DFT results

a 4-atom Ti cluster on monolayer MoTe2, lowest form found, unreacted with the surface by DFT-PBEsol (remark: the same calculation in r2SCAN+rVV10 missed its lab check; rests on an intact structure that is metastable against reacting with the surface) => Eb = [n E_adatom/slab − E_cluster/slab − (n − 1) E_slab]/n 1.28 eV, energy to remove one atom from the cluster as an isolated adatom 1.18 eV, formation energy per metal atom (reference: bulk metal) 2.17 eV, energy released per atom on forming the adsorbed cluster from free gas-phase atoms (positive if exothermic) 3.65 eV, energy cost of dividing into two surface-bound clusters with 2 and 2 atoms 2.85 eV
manganese cluster (n = 6) on a bare theta-phase TaN(0001) substrate with an tantalum-terminated surface, most stable configuration found, no reaction with the surface by RPBE (remark: the same calculation in r2SCAN+rVV10 missed its lab check; a larger cell may hold a lower, longer shape; a cluster changed between flat and heaped in this method; its magnetic state differs between methods) => Eb = [n E_adatom/slab − E_cluster/slab − (n − 1) E_slab]/n 0.18 eV, energy to remove one atom from the cluster as an isolated adatom 0.39 eV, energy released per atom on forming the adsorbed cluster from free gas-phase atoms (positive if exothermic) 3.20 eV, energy cost of dividing into two surface-bound clusters with 4 and 2 atoms 0.70 eV, energy cost of dividing into two surface-bound clusters with 3 and 3 atoms 0.15 eV
Ni_2 on clean InP(110), lowest-energy motif found, surface reactions not excluded by DFT-PBEsol (remark: the same calculation in r2SCAN+rVV10 missed its lab check; an atom lies within the surface; includes the cost of raising sunken adatoms to the surface; it reacts with the surface, and a lower structure may well be missing) => Eb = [n E_adatom/slab − E_cluster/slab − (n − 1) E_slab]/n 0.48 eV
5-atom Zn cluster on CH₃-terminated Si(111), with one CH₃ per top-layer Si atom, most stable configuration found, no reaction with the surface by DFT-PBEsol (remark: the same calculation in r2SCAN+rVV10 missed its lab check) => Eb = [n E_adatom/slab − E_cluster/slab − (n − 1) E_slab]/n 0.36 eV, energy to remove one atom from the cluster as an isolated adatom 0.33 eV, formation energy per metal atom (reference: bulk metal) 1.18 eV, energy released per atom on forming the adsorbed cluster from free gas-phase atoms (positive if exothermic) 0.40 eV, energy cost of dividing into two surface-bound clusters with 3 and 2 atoms 1.07 eV
Rh(111)-supported Pd3 cluster, most stable configuration found, no reaction with the surface by r²SCAN+rVV10 (remark: this method missed its lab check; the slab's magnetism may be an artefact) => Eb = [n E_adatom/slab − E_cluster/slab − (n − 1) E_slab]/n 0.27 eV, energy to remove one atom from the cluster as an isolated adatom 0.51 eV, energy released per atom on forming the adsorbed cluster from free gas-phase atoms (positive if exothermic) 3.98 eV
Ir(111)-supported Ni3 cluster, most stable configuration found, no reaction with the surface by r²SCAN+rVV10 (remark: this method missed its lab check) => Eb = [n E_adatom/slab − E_cluster/slab − (n − 1) E_slab]/n 0.24 eV, energy to remove one atom from the cluster as an isolated adatom 0.58 eV, formation energy per metal atom (reference: bulk metal) 0.54 eV, energy released per atom on forming the adsorbed cluster from free gas-phase atoms (positive if exothermic) 4.30 eV
Re_3 cluster on monolayer MoS₂, most stable configuration found, no reaction with the surface by rev-vdW-DF2 (remark: the same calculation in r2SCAN+rVV10 missed its lab check; the intact adatom is only metastable; rests on an intact structure that is metastable against reacting with the surface) => Eb = [n E_adatom/slab − E_cluster/slab − (n − 1) E_slab]/n 2.33 eV
Sn_2 cluster on Ru(0001) fully covered with H occupying the fcc hollow sites, most stable configuration found, no reaction with the surface by r²SCAN+rVV10 (remark: this method missed its lab check; includes the adatoms' reaction with the surface's H) => Eb = [n E_adatom/slab − E_cluster/slab − (n − 1) E_slab]/n 0.05 eV, energy to remove one atom from the cluster as an isolated adatom 0.09 eV
6-atom Pd cluster on bare β-Si₃N₄(0001), most stable configuration found, no reaction with the surface by DFT-PBEsol (remark: the same calculation in r2SCAN+rVV10 missed its lab check; a larger cell may hold a lower, longer shape; the surface is metastable, as it has a lower form; the flat form isn't level) => Eb = [n E_adatom/slab − E_cluster/slab − (n − 1) E_slab]/n -0.20 eV, energy to remove one atom from the cluster as an isolated adatom -0.20 eV, formation energy per metal atom (reference: bulk metal) 0.13 eV, energy released per atom on forming the adsorbed cluster from free gas-phase atoms (positive if exothermic) 4.31 eV, energy cost of dividing into two surface-bound clusters with 4 and 2 atoms -0.42 eV, energy cost of dividing into two surface-bound clusters with 3 and 3 atoms -0.70 eV
Pd_6 cluster on monolayer MoSe₂, most stable configuration found, no reaction with the surface by HSE06+D3(BJ)//r²SCAN+rVV10 (remark: the same calculation in r2SCAN+rVV10 missed its lab check) => Eb = [n E_adatom/slab − E_cluster/slab − (n − 1) E_slab]/n 0.23 eV, energy released per atom on forming the adsorbed cluster from free gas-phase atoms (positive if exothermic) 2.44 eV, energy cost of dividing into two surface-bound clusters with 4 and 2 atoms 0.72 eV
Pd_2 on clean TaC(100), most stable configuration found, no reaction with the surface by DFT-PBEsol (remark: the same calculation in r2SCAN+rVV10 missed its lab check) => Eb = [n E_adatom/slab − E_cluster/slab − (n − 1) E_slab]/n 0.31 eV, energy to remove one atom from the cluster as an isolated adatom 0.62 eV, formation energy per metal atom (reference: bulk metal) 0.42 eV, energy released per atom on forming the adsorbed cluster from free gas-phase atoms (positive if exothermic) 4.02 eV
Cu_3 on TiN(111):F, with F in all sites of the next N layer, most stable configuration found, no reaction with the surface by r²SCAN+rVV10 (remark: this method missed its lab check; the intact adatom is only metastable; an idealized termination) => Eb = [n E_adatom/slab − E_cluster/slab − (n − 1) E_slab]/n 1.46 eV, energy to remove one atom from the cluster as an isolated adatom 2.03 eV